| Formula | Space group | Case | Functional | Remark | Result |
|---|---|---|---|---|---|
| InGa6As4Sb3 | P1, triclinic | neutral As vacancy (V(As)) (site 4 of 4), 28 atoms per supercell, pure elements as reference | mBEEF | doubtful: it includes the strain energy of another functional's geometry | formation energy E_f 2.9 eV |
| ScCoH3 | Cmcm, orthorhombic | - | PET-OMat-S (machine-learned potential) | - | average volume per atom 8 A^3/atom |
| MgCdSSe(010) slab | Cm, monoclinic | 10.4 Å slab | HISS | - | theoretical minimum vertical band gap 3.534 eV |
| rhombohedral SbI3 | R-3, rhombohedral | Te at the I position (Te(I)), 1 of 24 replaced | DFT-LDA | - | total magnetic moment per cell 1 μB; largest atomic spin magnetic moment 0.583 μB |